Calculated properties

| compound | symmetry | system | method | result |
|---|---|---|---|---|
| spinel nickel germanate | - | -0.8% biaxial strain in the (001) plane | DFT-PBEsol | magnetization M 0.6 μB per atom |
| ordered Sn₀.₁₂₅Ge₀.₆₂₅Si₀.₂₅ | R3m | -0.75% biaxial strain in the (0001) plane | DFT-PBE | lattice constant a 4.062 angstrom; c lattice constant 40.40 angstrom; ρ_calc 4.643 g/cm3; avg. NN distance r_NN 2.476 angstrom; shortest Sn–neighbor distance in the first coordination shell 2.579 angstrom; maximum first-shell bond length around tin 2.618 angstrom |